Calculated properties

[hybrid DFT (HSE06)] alpha-quartz SiO₂ in P3₂21, Sn incorporated on the Si sublattice next to Mg incorporated on the Si sublattice, net spin 2 μB at charge +2 and 1 μB at charge +1, in a metastable form at charge +1 (remark: it has rearranged away from the named sites; the same atoms are lower as another defect; a real capture probably passes through an excited state; from an extrapolated curve; such barriers missed their lab check, and real ones can be far lower): E_b (Marcus), hole capture, q = +1 = 0.17 eV
[DD-PBE0] F on O's site in amorphous InGaZnO4 of low density (5.24 g/cm³), at an O site originally bonded to Ga at 1.82 Å, In at 2.15 Å, In at 2.19 Å (remark: a learned potential made the glass; not checked against measurements; one site in one model): energy of reaction of ½F₂ with the oxygen vacancy of charge 0 to give a filled site of charge +1 (Fermi level at the bottom of the conduction band, negative if energetically favourable) = -4.37 eV, energy of reaction of ½F₂ with the oxygen vacancy of charge +2 to give a filled site of charge +1 (Fermi level at the bottom of the conduction band, negative if energetically favourable) = -6.24 eV
[r2SCAN+rVV10] otherwise H-terminated Si(110), band of the antisymmetric deformation of SiH3 bonded to Si (2 modes per cell) at the reacting site after the step Si2H6(g) → Si2H5* + H* (at two bonded surface atoms (bare Ge and bare Ge)), 1.3 nm² cell (remark: the product may have lower forms): harmonic vibrational frequency (intensity-weighted average) = 944 cm^-1, harmonic frequency with H replaced by D = 677 cm^-1
[DFT (r2SCAN)] oxygen interstitial (O_i) in a-In-Ga-Zn-O with In:Ga:Zn = 4:2:3, at a site where it rests at charge 0 as a peroxide ion, with O bonded to Ga at 1.89 Å, Zn at 2.09 Å, and O bonded to Ga at 2.05 Å, Zn at 2.25 Å, In at 2.40 Å, Fermi level at the conduction band minimum, against ½O2 (remark: a learned potential made the glass; not checked against measurements, and a related check on crystals missed; one site in one model): E^f (q = 0) = 0.62 eV, E^f (q = -2) = -0.09 eV
[ωB97M-V//r2SCAN+rVV10] a-Si₃N₄ with 4.3 NH₂/nm² and 4.3 NH/nm², reaction N-H* + Ru(EtCp)2 → N-Ru(EtCp)* + EtCpH (Ru(EtCp)2 = bis(ethylcyclopentadienyl)ruthenium) at a full inhibitor layer of acetic acid (bound by AcOH + NH2* → C2H3O2* + NH3; 4.3 per nm²), 1.16 nm² cell (remark: not checked against measurements; its edge-sharing tetrahedra may be unusually reactive; one patch of a glass that a learned potential made; the slab has a lower form): ΔE_rxn (separated reactants → adsorbed products) = 1.47 eV, ΔE, separated reactants → separated products = 2.26 eV
[hybrid DFT (HSE06)] monoclinic HfO₂ in P2₁/c, Ni incorporated on the Hf sublattice, charge 0, spin 1, about C1 symmetry, nucleus: O with 1 Ni at 2.18 Å and 2 Hf at 2.21 to 2.25 Å, 2.18 Å from the atom with the most spin (remark: the ground state is unsure): p contribution to the site's PAW-sphere spin magnetisation = 0.746 electrons
[transition-state theory with Eckart tunneling on ωB97M-V//ωB97X-D3(BJ)] the gas-phase ligand exchange NbF5 + SiH2Cl2 → NbClF4 + SiH2ClF (remark: not checked against measurements): log10 P_rxn (per collision, T = 100 °C, high-pressure limit) = -10.9, log10 P_rxn (per collision, T = 200 °C, high-pressure limit) = -9.7, log10 P_rxn (per collision, T = 300 °C, high-pressure limit) = -8.9, log10 P_rxn (per collision, T = 400 °C, high-pressure limit) = -8.3
[harmonic transition-state theory on rev-vdW-DF2] O-transfer step from adsorbed CHCO to the Ru(0001) surface, CHCO* → CHC* + O* (remark: this method missed its lab check on barriers): lg(k_fwd/s⁻¹) at 200 °C = -0.9, lg(k_fwd/s⁻¹) at 300 °C = 1.4, lg(k_fwd/s⁻¹) at 400 °C = 3.1, log10 k_b (s⁻¹ per site, unit coverages) at 300 °C = -5.6
[DFT (r2SCAN)] Nb at the Σ3 (111)[1-10] symmetric tilt grain boundary in bcc Mo, substituting for Mo 3.8 Å from the boundary plane, one solute atom per 0.69 nm² (remark: this method missed its lab check): energy of the segregated solute minus that of the solute on a substitutional site in bulk Mo = 0.10 eV
[rev-vdW-DF2//r2SCAN+rVV10] TiN(100) (clean surface), reaction MoO2Cl2 → MoO2Cl* + Cl* at a full inhibitor layer of pyridine (bound by pyridine → C5H4N* + ½ H2; 4.5 per nm²), less one molecule per cell,, 1.78 nm² cell (remark: not checked against measurements; from a constrained structure, not a true saddle): apparent activation energy relative to the separated reactants = -1.18 eV, ΔE_TS, inhibited minus uninhibited surface, each at its best site = 2.07 eV
[HSE06 ΔSCF on r2SCAN geometries] ordered Hf₀.₅Zr₀.₅O₂ in Pc, N incorporated on the O sublattice next to Ga incorporated on the Hf sublattice, polar orthorhombic phase, Hf and Zr in alternate (001) planes, charge -2, on the O site with 2 Hf at 2.12 to 2.24 Å and 2 Zr at 2.15 to 2.26 Å, atom: Hf with 6 O at 2.04 to 2.30 Å and 1 N at 2.19 Å, 2.2 Å from the defect (remark: such values missed their lab check, which had only other elements; the frozen core may make Hf's shifts 10 to 20% too large): binding-energy shift of the Hf 4f photoemission peak from its position in the defect-free material = -0.78 eV
[hybrid DFT (HSE06)] α-Al₂O₃ in R-3c, Ca incorporated on the Al sublattice, in its lowest form at each charge (remark: not checked against measurements): Ω_rel at q = 0 = 12.8 Å^3
[B3LYP-D4/C-PCM] the third transition state in the aqueous cleavage of the Si-O bond of Si(OH)3-OZr(OH)3 (a cluster model of a silicate of Zr) by water (helped by H3PO4), 3 further explicit waters, etchant at 1 mol/L, associative path; at this point: Si-O breaks: internuclear distance of the scissile Si–O bond to the leaving group = 2.224 Å, magnitude of the imaginary frequency ν‡ = 177 cm^-1
[RPBE//rev-vdW-DF2] the reaction Sc(Me-amd)3* → Sc(Me-amd)2* + Me-amd* on Al/Sc-terminated Al3Sc(111), Me-amd: N,N'-dimethylacetamidinate (remark: the reactant is unbound in this method, so this means little): activation energy from the adsorbed reactant = 0.14 eV
[DFT (LDA)] polar orthorhombic (Pca21) Hf₀.₅Zr₀.₅O₂ with Ce on 6.25% of the cation sites, (111) film at -2% biaxial strain, one quasi-random Hf15Zr15Ce2O64 cell, uniform polarization reversal through the tetragonal structure (remark: not checked against measurements): polarisation switching barrier = 45.3 meV per formula unit, energy of the switched state referenced to the as-built state, dopants staying on the same sites = 9.2 meV per formula unit, spontaneous polarisation along c, taken as half the switched charge = 57.5 μC cm⁻²
[PBE0-D3(BJ)/SMD//B3LYP-D4 with 12 explicit outer waters] the aqueous equilibrium H2O2 ⇌ HO2⁻ + H⁺, ligand, in any protonation state: peroxide (remark: the method's mean absolute error on like measurements is 1.6 log units): pK_a at 25 °C = 8.1